Simulation summary

[r²SCAN+rVV10] bare rutile-phase TiO₂ (110) substrate, surface O atom (bonded to 3 Ti; 1.1 Å below the surface's top heavy atom; one of 12 alike): smallest bond length d(O–Ti) = 1.94 Å, O-Ti bond length (max) = 2.02 Å